Formula, Space group, Case, Method, Work function [eV]
sodium palladium boride NaPd3B, P6/mmm, (10-12) surface, r²SCAN, 3.97